Computed values

Within r²SCAN, Ba6 O8 Th1(110) surface in Fm-3m is found to have an E_surf of 0.69 J/m2. Within r²SCAN, C2 Ni1 Tb1(211) surface in Amm2 (without spin polarization) is found to have an E_surf of 1.78 J/m2. Within r²SCAN, Cu3 Ge1(111) surface in I4/mmm is found to have an E_surf of 1.12 J/m2. Within r²SCAN, the (112) surface of SiS2 in I-4 is found to have an E_surf of 0.16 J/m2. Ag2 K1 S4 Sb1(001) surface in I-42m was studied in r²SCAN (remark: may be polar), where its E_surf equals 0.60 J/m2. Within r²SCAN, the (331) surface of Cs2LiScF6 in Fm-3m is found to have an E_surf of 0.33 J/m2. The (310) surface of Sc4Ru3Al in Im-3m was studied in r²SCAN, where its E_surf equals 1.64 J/m2. Within r²SCAN, the (101) surface of Mg2InSbSe2 in Imm2 is found to have an E_surf of 0.56 J/m2. Within r²SCAN, the (10-11) surface of Y2CS in P63/mmc (remark: may be polar) is found to have an E_surf of 1.41 J/m2. Au1 In3 Li2 Pd2 Ti3(112) surface in I-4m2 was studied in r²SCAN (remark: may be polar), where its E_surf equals 1.55 J/m2. The (010) surface of Au2Be3 in Cmcm was studied in r²SCAN, where its E_surf equals 0.90 J/m2. Within r²SCAN, the (101) surface of HfZrIr2Sb2 in P-4m2 (remark: may be polar) is found to have an E_surf of 1.81 J/m2. O5 Si1 V2(011) surface in Fddd was studied in r²SCAN, where its E_surf equals 1.55 J/m2. ordered K0.5Na0.5Cu3S2(0001) surface in P-3m1 was studied in r2SCAN+rVV10 (remark: may be polar), where its E_surf equals 0.63 J/m2. Within r²SCAN, ordered ZnZr0.75Ti0.25N2(11-20) surface in P3m1 is found to have an E_surf of 1.83 J/m2. Within r²SCAN, Ag1 Nb1 O3(101) surface in C2/m is found to have an E_surf of 0.61 J/m2. The (111) surface of HfBeGa2 in P4/mmm was studied in r²SCAN, where its E_surf equals 1.54 J/m2. C6 In4 Te5(0001) surface in P3 was studied in r2SCAN+rVV10, where its E_surf equals 0.14 J/m2. Within r²SCAN, the (101) surface of Ag2AuGe in Pmm2 is found to have an E_surf of 0.66 J/m2. Within r²SCAN, Ba4 Ga5 Zn3(0001) surface in P-6m2 is found to have an E_surf of 0.77 J/m2. Within r²SCAN, the (100) surface of PdPtHg2 in I4/mmm is found to have an E_surf of 0.92 J/m2. wurtzite-derived MgGeN2(210) surface was studied in r²SCAN (remark: may be polar), where its E_surf equals 2.05 J/m2. Ca1 Pd1 Si3(112) surface in I4mm was studied in r²SCAN, where its E_surf equals 0.95 J/m2. Ge1 Te2(100) surface in I4_1/acd was studied in r²SCAN (remark: perhaps lowered by a distortion), where its E_surf equals 0.18 J/m2.